crystal, symmetry, system, functional, remark, result
cubic AlMo₃, Pm-3n, "Y in solid solution, Δμi ≤ 0 and vacancy E_f ≥ 0 as the only bounds on the rich limits, no limits from other compounds", PBEsol on r²SCAN geometries, the same calculation in r2SCAN missed its lab check, "equilibrium activation energy for diffusion by the Mo vacancy mechanism, relative to its most stable site (Mo-rich limit) 6.29 eV; equilibrium activation energy for diffusion by the Mo vacancy mechanism, relative to its most stable site (Al-rich limit) 5.98 eV"
bare Cu2O(111), -, "C atom (in C4H10AlO; bonded to H, O and 2 C) of reacted AlMe2(OiPr) (split into C4H10AlO (on Cu and O) and CH3 (on O)), coverage 0.81 per nm²", r²SCAN ΔSCF on r²SCAN+rVV10 geometries, "its lab check passed, but had no case like this; another termination may be more stable; the surface is metastable, as it has a lower form; includes a rearrangement of the slab; other products may be lower", "C 1s binding energy (referenced to the vacuum level of the adsorbate-free surface, calibrated to one measured line) 291.82 eV"
COOH/Rh(211) with 1.7 EtCp nm⁻² preadsorbed, -, slab cell with a surface area of 1.78 nm², rev-vdW-DF2, -, total net Bader charge summed over the adsorbate atoms -0.35 e; adsorption-induced work function change 0.20 eV; harmonic ν_max of the adsorbate 3515 cm⁻¹
glassy GeS₂, -, "reaction Ge-S + NH3 → Ge-NH2 + H-S of one molecule with one Ge-S bond, reaction product at one 2.15 Å bond chosen for a low-energy saddle point, where the attacked Ge had 3 S neighbours and the leaving S had 2 Ge, its other bond lying at 105° to this one", r²SCAN+rVV10, a learned potential made the glass; other bonds change too, net atomic charge on the attacked Ge (Bader) 1.60 e; AIM charge on the departing sulfur atom -0.35 e; Bader charge of the molecule-derived N -1.33 e; QTAIM charge of the transferred H atom 0.02 e
gaseous SiHBr2, -, name: dibromosilyl radical, binary-encounter-Bethe (BEB) theory on Hartree-Fock orbitals with an ωB97M-V threshold, this method missed its lab check, peak value of the total electron ionisation cross-section Q_ion 11.3 Å²
the reactant complex of the gas-phase ligand exchange MoHCl4 + BH3 → MoH2Cl3 + BH2Cl, -, doublet, ωB97X-D3(BJ) (ωB97X-V for some structures), -, "entropy minus the summed entropies of the isolated reactants, all at 1 bar and 298 K -160.3 J/(mol K)"
wurtzite GaN with 12.5% Be and 12.5% Ti on the cation sublattice, -, "zero external stress, single Ga₃₆Be₆Ti₆N₄₈ SQS cell, concerted ferroelectric switching via layered hexagonal geometry", r²SCAN+rVV10, -, mean anion displacement relative to the cations 1.229 Å; effective anion charge averaged over the switching path -2.98 e
diamond cubic Si, Fd-3m, "N on Si's site next to Sn on Si's site, net spin 0 μB at charge +1 and 1 μB at charge 0", r²SCAN, -, mass-weighted atomic displacement between the relaxed +1 and 0 charge states 2.14 amu^½ Å; largest shift in atomic position between the relaxed +1 and 0 charge states 0.30 Å
W(110) bearing 0.5 ML O at threefold hollow sites in a (2×1) arrangement, -, "band of the antisymmetric C-H stretch of CH3 bonded to N (3 modes per cell) at the reacting site after the step SiMe3(NMe2) → SiMe3* + NMe2*, 1.1 nm² per periodic cell", r²SCAN+rVV10, not checked against measurements; the product may have lower forms, IR band intensity per simulation cell (electric field along the surface normal) 6.5 km/mol
"aqueous conversion of [Co(C3H2O4)(OH)(H2O)3] (octahedral, singlet, ligand bound by 2 carboxyl O) to [Co(C3H2O4)(OH)(H2O)4] (octahedral, singlet, ligand bound by 1 carboxyl O)", -, "balanced by liquid water; ligand, in any protonation state: malonate", PBE0-D3(BJ)/SMD//B3LYP-D4 with no outer waters, not checked against measurements, standard-state Gibbs free energy change (25 °C) 28.1 kJ/mol
zincite (zinc monoxide), -, "P_O, spin state with total moment 1 μB for defect charge +4 and 0 μB for defect charge +3", r²SCAN + one-dimensional multiphonon theory with HSE06 coupling, "it has rearranged away from the named sites; one charge is never the lowest (negative U); the same atoms are lower as another defect; an unsure charge correction; one vibration describes it poorly; one charge would lose its carrier to a band; from an extrapolated curve; near or past the s-wave limit, so it only shows fast capture; depends on where the coupling is taken; such values missed their lab check badly, and real capture can be far faster", direct MPE electron capture cross section at 300 K (initial charge +4) 6.4e-13 cm²
pristine (111) facet of Pt, -, "ordered monolayer of the phosphonic acid C18H39O3P (R-PO(OH)2 → RPO3H* + ½ H2, R = octadecyl)", BEEF-vdW on rev-vdW-DF2 geometries, "this kind of calculation missed its lab check; at one density or more, includes a rearrangement of the surface", "most favourable monolayer density in terms of energy per molecule (of 3.75, 4.28 and 5) 3.75 molecules/nm²"
regular O atom near the interface of Al2O3 on cation-terminated In0.5Ga0.5As(001), -, "1.0 Å into the amorphous Al2O3 from interface 1, the upper cation-terminated (001) face of In0.5Ga0.5As against Al2O3, total charge +1, reaction: H in a bond of the channel → H on the interface's O", HISS + transition-state theory with a kT/h prefactor, one path at one site in one model; not checked against measurements, "common logarithm of the forward rate coefficient in s⁻¹, with zero-point correction, at 125 °C 7.4; common logarithm of the forward rate coefficient in s⁻¹, with zero-point correction, at 400 °C 9.9; log10 of the ZPE-corrected reverse rate constant in s⁻¹ at 125 °C -5.6; log10 of the ZPE-corrected reverse rate constant in s⁻¹ at 400 °C 2.2"
amorphous In-Zn oxide (In:Zn = 2:1), -, "O atom (bonded to 4 In; 3.45 Å from the defect) at an O vacancy with one H 3.1 Å away (charge -1; as H on metal; the missing O was bonded to 3 In; the metals nearest to the vacant site are In at 1.5 Å, In at 2.1 Å, In at 2.4 Å, Zn at 2.4 Å and In at 3.6 Å)", r²SCAN, "such values missed their lab check; a learned potential made the glass; it may ionize in a larger cell; metals trap two of the electrons, and in HSE06 such forms are almost never as stable as charge +1; includes a lasting rearrangement of the glass", C_Q (e²qQ/h) of ¹⁷O -1.69 MHz; electric-field-gradient (EFG) asymmetry η 0.69
hydroxylated monoclinic ZrO₂(-111) surface (4.5 bridging OH/nm²), -, "C atom (bonded to H, C and N; one of 2 alike) of intact adsorbed 1,3-dimethylimidazol-2-ylidene, surface concentration Γ = 0.75 nm⁻²", r²SCAN on r²SCAN+rVV10 geometries, a bond of the surface opens, "Bader atomic charge q(C) in the electronic ground state 0.56 e; final-state Bader charge of C, including the core-hole charge -0.79 e; Bader electrons gained by the adsorbate upon core-hole creation (overestimates the charge transfer) 0.13"
polar o-ZrO₂ co-doped with cation-site Al (3.12%) and anion-site Cl (1.56%), -, "fully relaxed at zero stress, one Zr₃₁AlO₆₃Cl special quasirandom structure, uniform switching path that exchanges the polar and spacer layers", r²SCAN, not checked against measurements, "energy barrier to polarisation reversal, ΔEb 35.2 meV per formula unit; total energy change on polarization reversal with the dopant configuration frozen 21.6 meV per formula unit; Psp (half the switching charge along c) 44.1 μC/cm2"
a-In–Ga–Zn–O with cation ratio In:Ga:Zn = 1:1:2, -, "O atom (bonded to 1 In and 2 Zn; to 2 In and 2 Zn without the defect; 3.50 Å from the defect) at an O vacancy (charge +2; the missing O was bonded to 1 Ga and 3 Zn; nearest metals Zn at 2.1 Å, Zn at 2.3 Å, Ga at 2.9 Å, Zn at 2.9 Å and Zn at 3.4 Å)", HSE06 on r²SCAN geometries, such values missed their lab check; a learned potential made the glass, C_Q (e²qQ/h) of ¹⁷O 2.99 MHz
gas-phase protolysis NiCp2 + CH3SH → Ni(CH3S)Cp + CpH, -, -, PBE0-D3(BJ)//ωB97X-D3(BJ), the same calculation in ωB97M-V missed its lab check on activation energies; the saddle lies below the separated products, enthalpic barrier at 298 K from infinitely separated reactants along the triplet reaction path 48.8 kJ/mol
cubic yttrium sesquioxide, Ia-3, "Bi_Y, charge +2, on the Y site with 6 O at 2.28 Å, atom: Y with 6 O at 2.21 to 2.42 Å, 3.6 Å from the defect", r²SCAN ΔSCF, "such values missed their lab check, which had only other elements", Y 3d core-level shift relative to the same site in the perfect crystal 0.68 eV; Y 3d binding energy minus its site-averaged value in the defect-free lattice 0.65 eV; initial-state Y 3d binding-energy shift with respect to the corresponding site in the pristine crystal 0.68 eV; ΔEB(Y 3d) due to final-state effects (vs. the same site in the pristine host) 0.00 eV
"GaAs(110) fully covered by OH on the top Ga sites and H on the top As sites, one per site", -, "reaction O-H* + Ti(NMe2)4 → O-Ti(NMe2)3* + HNMe2 (first ligand exchange), in-plane supercell area 1.35 nm²", r²SCAN+rVV10, -, "zero-point energy correction to the activation energy from the adsorbed state -0.07 eV; zero-point vibrational contribution to the energy of the activated complex, relative to the separated reactants -0.02 eV; ZPE(adsorbed state before reaction) − ZPE(separated reactants) 0.06 eV; zero-point vibrational energy (ZPVE) correction to the reaction energy between separated reactants and separated products 0.05 eV"
a-In–Ga–Zn–O with cation ratio In:Ga:Zn = 1:3:6, -, "O atom (bonded to 4 Zn; 3.35 Å from the defect) at an O vacancy holding one H (charge +1; as H on metal; the missing O was bonded to 1 Ga and 2 Zn; nearest metals Zn at 1.8 Å, Ga at 1.8 Å, Ga at 2.8 Å, Zn at 2.9 Å and Zn at 3.4 Å)", r²SCAN, "such values missed their lab check; a learned potential made the glass; the sign means little, as η is near 1", C_Q (e²qQ/h) of ¹⁷O -3.19 MHz; electric-field-gradient (EFG) asymmetry η 0.90
Ruddlesden-Popper phase Ca₅Hf₄O₁₃, -, "strain-fixed, single-domain Cmc2_1 at 0 K, stress-free, a ≤ b in the ideal Ruddlesden-Popper setting", PBEsol, not checked against measurements, differential permittivity along c averaged over fields from −1 to +1 MV/cm 25.7; induced polarization along c at 1 MV/cm 2.19 μC/cm2; stored energy density U under an electric field of 1 MV/cm along c 1.09 J/cm³
amorphous Al₂O₃ with 7.2 OH/nm², -, "band of the antisymmetric Al-O stretch of O bonded to three Al and Hf (mixed with the motion of the slab's own bonds; one mode per cell) at the reacting site after the step O-H* + HfCl4 → O-HfCl3* + HCl, 1.1 nm² per periodic cell", r²SCAN+rVV10, "one small patch, and a learned potential made the glass; other bonds also changed, which the equation doesn't show; the product may have lower forms", average length of the stretching bonds 1.855 Å; Cartesian IFC between the bonded atoms in the bond direction 6.8 eV/Å²; share of the assigned vibration in the band 65 %
2H-molybdenum(IV) telluride, P6₃/mmc, Gd_Mo, r²SCAN+rVV10, -, gadolinium Bader net charge at a total defect charge of 0 1.47 e; gadolinium Bader net charge at a total defect charge of -1 1.45 e; gadolinium Bader net charge at a total defect charge of -2 1.42 e; gadolinium Bader net charge at a total defect charge of -3 1.40 e
F⁻ attack with NH₄⁺ on the Ge-Ge bond of Ge(GeH₃)₃-GeH₃ in aqueous solution (germanium cluster model), -, "reactants plus 3 explicit H2O, preformed etchant complex conc. 1 M, direct non-adduct route", ωB97M-V/SMD//B3LYP-D4, this method missed its lab check; ωB97M-V's barriers for Ge and SiGe are far above those from measured etch rates, "ΔE‡_elec(gas) contribution to ΔG‡ (25 °C) 79.8 kJ/mol; solvation contribution to the Gibbs free energy of activation (implicit solvent, 25 °C) 51.6 kJ/mol; vibrational zero-point term in the activation Gibbs energy at T = 25 °C -15.4 kJ/mol; ΔH_therm contribution to ΔG‡(25 °C) 3.7 kJ/mol; -TΔS term in the Gibbs free energy barrier at 25 °C 48.8 kJ/mol"
clean MgO(100) surface, -, "surface O atom (bonded to 4 Mg, and to Zr of the adsorbate; 0.4 Å above the adsorbate-free surface's top heavy atom) beside intact adsorbed Zr(NMe2)4, surface concentration Γ = 0.71 nm⁻²", PBEsol ΔSCF on r²SCAN+rVV10 geometries, "its lab check passed, but had no case like this", "O 1s binding energy (referenced to the vacuum level of the adsorbate-free surface, calibrated to one measured line) 534.12 eV; O 1s relative binding energy (substrate line set to zero) 0.08 eV"
the gas-phase dissociative ionization e⁻ + Ni(OH)(iPr-amd) → Ni(OH)⁺ + iPr-amd + 2 e⁻, -, "iPr-amd: N,N'-diisopropylacetamidinato", B2GP-PLYP-D3(BJ)//ωB97X-D3(BJ), not checked against measurements, thermochemical threshold at 0 K 12.37 eV
twin boundary on the (21-31) plane of hcp Hf, -, -, r²SCAN + Landauer transport, this method missed its lab check; may depend on the cell's size, "specific resistance 3.10 fΩ m²; mean electron reflection probability 61.5 %; area-normalised Landauer conductance, G/A 0.1986 ×10¹⁵ S/m²"
"bare tetragonal SrTiO3(001), TiO2-ended", -, "ordered monolayer of the phosphonic acid C12H27O3P (R-PO(OH)2 → RPO3H* + H*, R = dodecyl, H* on a surface anion), surface density 3.3 molecules per nm², 1 in each cell", r²SCAN+rVV10 on rev-vdW-DF2 geometries, this kind of calculation missed its lab check; such changes were mostly too negative, Φ_coated − Φ_uncoated (step in E_vac at zero band bending) -0.83 eV
HCl adsorbed on Ni-terminated δ-Ni₂Si(100) (axes b < a < c) precovered with 2.9 PF₃ per nm², -, slab cell with a surface area of 1.05 nm², RPBE//rev-vdW-DF2, the same calculation in rev-vdW-DF2 missed its lab check on clean surfaces, adsorption energy (negative values indicate binding) 0.10 eV
monolayer ZrS2 on a polar monolayer of α-In2Se3-type In2Te3, -, "2×2 on √3×√3 cells, rotated by 30°, the polar layer strained to fit, the polar layer's dipole away from ZrS2, which lies on its sixfold side", rev-vdW-DF2, not checked against measurements, "VBM energy with the top-side vacuum level set to zero -5.712 eV; EC − E_vac,top -5.531 eV"
decomposition of surface-bound CH₃CH₂OH to surface-bound CH₃CH₂O and H on Ir(111) with 7.8 coadsorbed CO per nm², -, slab cell with a surface area of 1.03 nm², RPBE//rev-vdW-DF2, "not checked against measurements; the layer rearranges into a higher form than its reference, and a lower one may exist", ΔE_rxn (species adsorbed separately) 0.44 eV